Simulation summary

Compound; Case; Method; Remark; Result
α-cristobalite SiO2(101) with 4.9 single silanols per nm²; "reaction O-Pd(acac)* + H2 → O-PdH* + Hacac (co-reactant's ligand exchange; following O-H* + Pd(acac)2 → O-Pd(acac)* + Hacac; the grafted Pd is bonded to one O and one OH of the surface), 1.63 nm² cell"; rev-vdW-DF2//r²SCAN+rVV10; not checked against measurements; "adsorption energy prior to reaction (negative values indicate binding) -0.09 eV; E(separated products) − E(separated reactants) 1.14 eV; net energy change for adsorption plus surface reaction, starting from separated reactants and excluding product desorption 0.21 eV; volatile by-product desorption energy 0.93 eV"
unmodified α-Al2O3(0001) surface; etch step NF3(g) → F (on 1 Al) + NF2 (on 1 O), with the surface's O-Al and O-Al formed (NF3 breaking its N-F bond), in-plane supercell area: 1.37 nm2; r²SCAN+rVV10; not checked against measurements; "pre-reaction adsorption energy, negative for a bound state -0.60 eV; energy change from the separated reactants to the product -2.00 eV; energy of the lowest-lying product found for the same dissociation relative to the separated reactants (connectivity may differ from that written) -2.29 eV"
Ge(110), with one H on each top Ge atom; etch step (*Ge)(*GeH)2Ge• + Cl2(g) → (*Ge)(*GeH)2GeCl + Cl(g) (the dangling bond taking Cl from Cl2), 1.36 nm² cell; HSE06-D3(BJ)//r²SCAN+rVV10 with a ωB97M-V cluster correction; "not checked against measurements; without the halogen atom's spin-orbit coupling"; pre-reaction adsorption energy (negative = favorable) -0.23 eV
Si0.5Ge0.5(100)-(2×1), with one F on each dimer atom; "etch step F2(g) → F (on a further Ge and a further Ge) + F (on the site's own Ge), with the surface's Ge-Ge parted (the first reaction of F2 near the Ge-Si back bond of (*Ge)(*Si)GeF2; once the site has reacted with 1 F2), at a site with one Ge that starts bonded to F at 1.72, F at 1.78, Si at 2.40 and Ge at 2.43 Å, 1.22 nm² cell"; r²SCAN+rVV10; "not checked against measurements; one random arrangement of the alloy"; "pre-reaction adsorption energy (negative = favorable) -0.15 eV; E_rxn (product minus isolated reactants) -4.93 eV"
SnF4(001) facet; ligand transfer F* + AlCl(CH3)2 → Cl* + AlF(CH3)2, which hands Cl to a top Sn atom (originally bonded to 6 F), in-plane supercell area: 1.65 nm2; RPBE//r²SCAN+rVV10; not checked against measurements; "pre-reaction adsorption energy, negative for a bound state -0.97 eV; E_rxn, isolated reactants to isolated products -0.42 eV; energy change from the separated reactants to the products as adsorbed, desorption not included -0.68 eV; ΔE_des of the gaseous product 0.26 eV"
hexagonal La2O3(0001) surface, bare; "etch step *LaBr2 + HBr(g) → *LaBr2-Br + H (on 1 O), where Br is shared with La (HBr splitting its H-Br bond; once the site has reacted with 2 HBr), lateral cell size: 1.20 nm²"; HSE06-D3(BJ)//r²SCAN+rVV10; not checked against measurements; "pre-reaction adsorption energy (negative = favorable) -0.45 eV; E_rxn (product minus isolated reactants) -2.44 eV"
hydroxylated wurtzite ZnO(0001), with 5.6 bridging OH per nm²; "reaction O-SnMe3* + H2O → O-SnMe2(OH)* + CH4 (co-reactant's ligand exchange; following O-H* + SnMe4 → O-SnMe3* + CH4; the grafted Sn is bonded to one O of the surface), 1.08 nm² cell"; RPBE//r²SCAN+rVV10; "not checked against measurements; the polar slab has an unscreened field"; "adsorption energy prior to reaction, negative for binding -0.77 eV; energy of reaction between isolated reactants and isolated products -1.25 eV; energy change from the separated reactants to the separated products, at the energetically preferred site found -1.28 eV; E_rxn with the gaseous product still adsorbed, relative to the separated reactants -1.15 eV; energy of desorption of the gaseous product -0.09 eV"
otherwise clean GaAs(001) c(4×4)α; "reaction PH3(g) + Cl* → PH2* + HCl(g) (exchange with a surface group; the molecule's H atom bonds to the surface group's Cl atom, and the rest of the molecule stays on the surface) at a surface Ga atom, neighbouring As bonded to H, the block's central dimer, 1.28 nm² in-plane cell"; HSE06-D3(BJ)//r²SCAN+rVV10; not checked against measurements; "adsorption energy prior to reaction, negative for binding -0.94 eV; energy of reaction between isolated reactants and isolated products 0.56 eV; E_rxn with the gaseous product still adsorbed, relative to the separated reactants 0.67 eV"
clean (111) surface of Ni; reaction NH3 → NH2* + H* (dissociative adsorption), 0.83 nm² simulation cell; RPBE//r²SCAN+rVV10; not checked against measurements; "adsorption energy prior to reaction, negative for binding -0.45 eV; energy change on going from the separated reactants to the product -0.15 eV"
GaN (0001) growth surface, 2×2, with N adatoms and H surface coverage; "reaction Mg(C5H5)2(g) + H* → MgC5H5* + C5H6(g) (exchange with a surface group; the molecule's C atom bonds to the surface group's H atom, and the rest of the molecule stays on the surface) at a surface N adatom, 1.05 nm² simulation cell"; rev-vdW-DF2//r²SCAN+rVV10; "not checked against measurements; a bond of the adsorbed molecule has already changed"; adsorption energy prior to reaction, negative for binding -0.81 eV
AlSb (110) surface, otherwise clean; "reaction PH3(g) + Cl* → PH2* + HCl(g) (exchange with a surface group; the molecule's H atom bonds to the surface group's Cl atom, and the rest of the molecule stays on the surface) at a surface Al atom, H on an adjacent Sb, 1.61 nm² surface cell"; rev-vdW-DF2//r²SCAN+rVV10; not checked against measurements; "adsorption energy prior to reaction, negative for binding -1.01 eV; energy of reaction between isolated reactants and isolated products 1.06 eV"
Si(110):H (1 H per top Si); "etch step (*Si)SiF3 + HCl(g) → *SiH + SiClF3(g) (HCl breaking the last Si-Si back bond; once the site has reacted with 2 HF), lateral cell size: 1.25 nm²"; r²SCAN+rVV10; not checked against measurements; pre-reaction adsorption energy (negative = favorable) -0.17 eV